{"compound": "AlB2N3", "space_group": "P3m1", "method": "AFQMC", "cohesive energy Ec [eV/atom]": 6.098}